DFT results

[r2SCAN+rVV10] I-covered Si(111) at 10.4 I atoms/nm², starting from the clean (2×2) reconstruction with adatoms and rest atoms, surface unit cell of 1.53 nm² (remark: a rebuilt layer, which a real surface needn't reach; from a provisional projection): pre-modification mean ICOHP of the Si-Si back bonds that survive, at surface Si that becomes bonded to 1 added I = -5.18 eV, ⟨ICOHP⟩ of intact Si–Si backbonds, after modification, surface Si with 1 added I = -5.51 eV
[r2SCAN+rVV10] rearranged bare C54-TiSi2(001) carrying 11.5 adsorbed N per nm², surface unit cell of 1.57 nm² (remark: a rebuilt layer, which a real surface needn't reach; from a provisional projection): average ICOHP per intact Ti–Si backbond prior to modification, for raised surface Ti coordinated to 4 added N = -2.68 eV, bond-averaged ICOHP after modification between a lifted surface Ti bound to 4 added N and the Si neighbours to which it is still back-bonded = -0.35 eV